Computed values

monoclinic ZrO2 (P21/c), Tc on Zr's site, charge -3, spin 1, about C1 symmetry, nucleus: Zr with 7 O at 2.13 to 2.30 Å and 1 Tc at 2.71 Å, 2.71 Å from the atom with the most spin by r2SCAN on HSE06 geometries (remark: hardly checked against measurements for such a metal; this charge is never the stable one; the ground state is unsure; the isotropic part lacks core polarization; in a test radical the isotropic part was over 25% off the all-electron value) -> ⁹¹Zr anisotropic hyperfine coupling constant b (A∥ = a + 2b) 1.43 MHz
ordered Hf₀.₅Zr₀.₅O₂ (#7), O-site F next to Hf-site Sr (F_O–Sr_Hf), polar orthorhombic phase, Hf and Zr in alternate (001) planes, charge 0, spin 1/2, on the O site with 2 Hf and 1 Zr at a mean 2.11 Å, about C1 symmetry, nucleus: Zr with 7 O at 2.06 to 2.21 Å, 3.18 Å from the atom with the most spin by DD-PBE0 on HSE06 geometries (remark: this charge is never the stable one; the defect's images may have set the spin's place; the isotropic part lacks core polarization) -> ⁹¹Zr anisotropic hyperfine coupling constant b (A∥ = a + 2b) 0.35 MHz